Computed values

In4Mg4Sn (space group #139) by HSE06 → density of electronic states g(E) within roughly 0.2 eV on either side of the Fermi level 0.385 states/eV per atom
Mo11V (001) (space group #71), 6.6 Å film by PBEsol → density of electronic states g(E) within roughly 0.2 eV on either side of the Fermi level 0.935 states/eV per atom
Mo5Ta (10-10) (space group #164), 3.9 Å film by HSE06 → density of electronic states g(E) within roughly 0.2 eV on either side of the Fermi level 0.777 states/eV per atom
Pd3S2 (space group #155) by r2SCAN+rVV10 → density of electronic states g(E) within roughly 0.2 eV on either side of the Fermi level 0.360 states/eV per atom
As2BaRu2, film with its surfaces parallel to the (101) planes, about 8 Å thick (on the ordered crystal's own axes) by PBEsol → density of electronic states g(E) within roughly 0.2 eV on either side of the Fermi level 0.984 states/eV per atom
MgNi5, film with its surfaces parallel to the (010) planes, about 11 Å thick, with Pd for the outermost Ni by HSE06 → density of electronic states g(E) within roughly 0.2 eV on either side of the Fermi level 0.257 states/eV per atom, spin polarization ratio near the Fermi energy 1.12 %, highest spin moment of any atom 0.894 μB
copper diselenide (space group #194) by SCAN+rVV10 → density of electronic states g(E) within roughly 0.2 eV on either side of the Fermi level 0.510 states/eV per atom
Cr4Mo3V2 (space group #164) by LDA → density of electronic states g(E) within roughly 0.2 eV on either side of the Fermi level 0.537 states/eV per atom
In2PSb (space group #11) by WC → density of electronic states g(E) within roughly 0.2 eV on either side of the Fermi level 0.390 states/eV per atom
RhZn2Ga (space group P63/mmc) by GAM → density of electronic states g(E) within roughly 0.2 eV on either side of the Fermi level 0.476 states/eV per atom
Mn3ReO6 (space group P21/c), (010) surface, 5.2 Å film by PBEsol (remark: not the ground state) → density of electronic states g(E) within roughly 0.2 eV on either side of the Fermi level 0.272 states/eV per atom, spin polarization ratio near the Fermi energy 35.58 %
Ge2NbRu3 (space group #123) by TASK → density of electronic states g(E) within roughly 0.2 eV on either side of the Fermi level 0.547 states/eV per atom